{"formula": "Co2PtNi3Si6", "sg": "Pm, #6", "case": "nickel-site palladium (site 1 of 3), 16.7% Pd", "xc": "LDA", "density of electronic states g(E) within roughly 0.4 eV on either side of the Fermi level [states/eV per atom]": 0.287}
{"formula": "Ga4Al2N5P", "sg": "P3m1", "case": "neutral N vacancy (site 3 of 5), 36-atom cell", "xc": "r²SCAN", "density of electronic states g(E) within roughly 0.4 eV on either side of the Fermi level [states/eV per atom]": 0.099}